DFT results

formula; space group; case; functional; remark; electron effective mass [electron masses]
hexagonal MnCsBr3; P63/mmc, #194; -2% biaxial strain in the (0001) plane; HSE06; not the ground state; 1.05
tetragonal Cd3BeS4; I-42m, #121; -1% uniaxial strain along [110]; r2SCAN; -; 0.20
AlScCl6; -; isolated sheet, +1.5% biaxial strain in its plane; SCAN; -; 2.02
monoclinic S2As2O9; P21/c, #14; at 2 GPa; LMBJ; doubtful: the result may have an error that comes from the set-up or the analysis; 2.27
rhombohedral MgSnPb3Te5; R3m, #160; -3% uniaxial strain along [11-20]; r2SCAN; -; 0.24
orthorhombic PdTl2F3Br; Amm2, #38; +4.5% shear strain between [001] and [100]; GLLB-SC; doubtful: the differences between the cells may be largely numerical noise or rounding; 1.47
Na2Zn2AsP; P-4m2; -; TPSS; doubtful: the gap is so narrow that the bands may be inverted; 0.03
RbAuCl4; P21/c; -; r2SCAN; -; 1.11
HgZnO2; R-3m; -; PBEsol; -; 0.33
orthorhombic Al2InSc3N6; Amm2, #38; -; PBEsol; doubtful; 0.30
C16H11IO; P1; -; rVV10; doubtful; 5.19
rhombohedral W2Se3Te; R3m, #160; -; rVV10; doubtful; 0.50